Calculated properties

Crystal; Symmetry; Functional; Bulk elastic modulus [GPa]
Cd2Si2AsP3; C2; r²SCAN+rVV10; 82